4H-CSi, Ga-for-Si substitution, Wyckoff 2b site, 4-fold coordinated by C, mean neighbour distance 1.89 Å by DFT (r2SCAN) → distance from the Ga atom to its nearest neighbour, C (charge 0) 1.96 Å, displacement of the Ga atom from the lattice site (charge 0) 0.11 Å, distance from the Ga atom to its nearest neighbour, C (charge -1) 1.99 Å, displacement of the Ga atom from the lattice site (charge -1) 0.01 Å